First-principles data

## InGaP₂ (space group P3m1, trigonal), +4.5% [112̄0]/[11̄00] shear strain
CHGNet 0.3.0+D3(BJ) (machine-learned potential) results
lowest Γ-point phonon frequency excluding acoustic modes (imaginary reported as negative): 19.91 1/cm

## PtS2, sheet, +2.4% biaxial strain in its plane
GFN1-xTB (tight binding) results
lowest Γ-point phonon frequency excluding acoustic modes (imaginary reported as negative): 252.4 1/cm

## PbGe₁₁ (space group P3m1, trigonal)
GFN1-xTB (tight binding) results
lowest Γ-point phonon frequency excluding acoustic modes (imaginary reported as negative): 23.95 1/cm

## InGa2AlSe6 (space group R3)
PBEsol results
lowest Γ-point phonon frequency excluding acoustic modes (imaginary reported as negative): 54.08 1/cm

## Zr₃Nb₃C₄ (space group P3m1, trigonal)
PET-OMat-S (machine-learned potential) results
lowest Γ-point phonon frequency excluding acoustic modes (imaginary reported as negative): -47.54 1/cm

## CaF₂ (space group P4₂/mnm, tetragonal), under 2.5 GPa
PBEsol results
lowest Γ-point phonon frequency excluding acoustic modes (imaginary reported as negative): -41.01 1/cm

## V4MoN5 (space group R-3m)
MACE-MPA-0 (machine-learned potential) results
lowest Γ-point phonon frequency excluding acoustic modes (imaginary reported as negative): -90.90 1/cm

## HgZnS₂ (space group P6₃mc, hexagonal), +0.8% uniaxial deformation along [112̄0]
Stillinger-Weber (force field) results
lowest Γ-point phonon frequency excluding acoustic modes (imaginary reported as negative): 39.07 1/cm

## SnS, sheet
r2SCAN results
remark: doubtful: it relaxed to a cell whose proportions differ from the given one's by over 8%
lowest Γ-point phonon frequency excluding acoustic modes (imaginary reported as negative): 64.38 1/cm

## Ti₄C₃N (space group Pm3̄m, cubic), +1.5% uniaxial deformation along [001]
GFN1-xTB (tight binding) results
lowest Γ-point phonon frequency excluding acoustic modes (imaginary reported as negative): 211.8 1/cm

## clausthalite (PbSe), +0.8% uniaxial deformation along [110]
PBEsol results
lowest Γ-point phonon frequency excluding acoustic modes (imaginary reported as negative): 45.00 1/cm

## GaAl₅N₆ (space group R32, rhombohedral)
MACE-MPA-0+D3(BJ) (machine-learned potential) results
lowest Γ-point phonon frequency excluding acoustic modes (imaginary reported as negative): -29.89 1/cm